DFT results

According to PBEsol, MgSnO3 (space group Pca21) has an atomic volume of 11.0 Å³/atom. At the PBE+D3(BJ) level, Mo3ReS8 (space group P-6m2) (at 0.5 GPa) shows an atomic volume of 17.0 Å³/atom. According to PBE+U, TiZrPb2O6 (space group I4/m) has an electron band mass of 0.29 mₑ. At the r²SCAN level, BaCa2PAs (space group P4mm) shows a calculated energy band gap of 2.08 eV. According to SevenNet-l3i5 (machine-learned potential), PtW (space group Pmma) (remark: without LO-TO splitting) has an ω_max(Γ) of 183 cm⁻¹. According to vdW-DF-cx, GaAuSeTe (space group R3m) (-0.5% (0001) biaxial strain) has a mean density of states in a window of roughly ±0.2 eV centred on EF of 0.191 states/eV per atom and a mean carrier speed at the Fermi energy of 4.125 10⁵ m/s. According to PBE, SnO2 (space group P4_2/mnm) (using the TiO2 cell parameters) has a calculated Eg (direct) of 2.596 eV. As measured, unstrained SnO2 (rutile, P42/mnm) has a band gap of 3.7 eV. According to vdW-DF-cx, TiSiO4 (space group Cmmm) (-1.5% (001) biaxial strain) has a calculated energy band gap of 1.07 eV. At the PBE level, Sr6SiGeO2 (space group Pmma) (+2.4% (001) biaxial strain) (remark: doubtful: the gap is so narrow that the bands may be inverted) shows an electron band mass of 0.12 mₑ. At the r²SCAN level, AlScCu2O4 (space group C2/m) (+0.5% axial strain in the [010] direction) shows a distance from Cu to its farthest first-shell neighbor of 1.847 Å and a mean transverse normal strain of -0.097 %. According to PBE, Hg6Se5Te (space group P3m1) has a Hill-averaged shear modulus GH of 12.95 GPa, a Hill Young's modulus EH of 35.09 GPa, an elastic stiffness constant C11 of 58.45 GPa, an elastic stiffness constant C12 of 34.97 GPa, an elastic stiffness constant C13 of 26.64 GPa and an elastic stiffness constant C33 of 69.49 GPa. According to SevenNet-l3i5 (machine-learned potential), AlScAs2 (space group P4/mmm) has a softest optical mode frequency at q = 0 (negative if unstable) of 53.18 cm⁻¹. At the r²SCAN level, Ge2Si3 (space group R-3m) shows an atomic volume of 21.1 Å³/atom. At the WC level, LiSbO2 (space group P3m1) (at 1 GPa) shows a calculated Eg (direct) of 1.551 eV. At the rev-vdW-DF2 level, Nb2ScYO8 (space group P2) shows an electron band mass of 2.15 mₑ. At the PBEsol level, TaZrSiGe (space group Pmm2) shows a mean density of states in a window of roughly ±0.2 eV centred on EF of 0.418 states/eV per atom. At the PBEsol level, SiO2 (space group P6422) (+1.6% biaxial strain in the (0001) plane) shows a unit cell dimension a of 5.167 Å, a cell length c of 5.458 Å, a calculated density of 2.372 g/cc, a mean NN distance of 1.621 Å, a shortest Si–neighbor distance in the first coordination shell of 1.621 Å and a distance from Si to its farthest first-shell neighbor of 1.621 Å. Experimentally, unstrained SiO2 (β-quartz (high temperature), P6222) has a = 4.999, c = 5.457 Å (high-temperature phase). Experimentally, unstrained SiO2 (β-quartz, P6222) has a density of 2.53 g/cm³. At the PBE level, Pt5Nd (space group P6/mmm) (+2% strain along [0001], no Poisson relaxation) shows a mean NN distance of 2.791 Å, a shortest Nd–neighbor distance in the first coordination shell of 3.126 Å and a distance from Nd to its farthest first-shell neighbor of 3.527 Å. According to r²SCAN, B2 CoAl has a mean density of states in a window of roughly ±0.2 eV centred on EF of 0.346 states/eV per atom, a Hill-averaged shear modulus GH of 134.2 GPa, a Hill Young's modulus EH of 329.0 GPa, an elastic stiffness constant C11 of 333.2 GPa, an elastic stiffness constant C12 of 132.9 GPa and an elastic stiffness constant C44 of 163.3 GPa. In experiments on CoAl (Pm-3m), the Young's modulus is 294 GPa (B2). According to MACE-MPA-0 (machine-learned potential), Al2O2Se (space group I4/mmm) (remark: without LO-TO splitting) has an ω_max(Γ) of 655 cm⁻¹. At the PBEsol level, Pb3AgAu (space group C2) (-3% axial strain in the [001] direction) shows a calculated energy band gap of 0.00 eV. According to PBEsol, PdTi3 (space group Pm-3m) has an atomic volume of 15.8 Å³/atom. According to LDA, Sc2GaAlO6 (space group P-6m2) has a calculated Eg (direct) of 3.298 eV. According to EAM (force field), MoW6 (space group R-3) (+4.5% (0001) biaxial strain) has a strain energy Es of 103.8 meV atom⁻¹ and an average of the two in-plane principal stresses (tension taken as positive) of 22.20 GPa.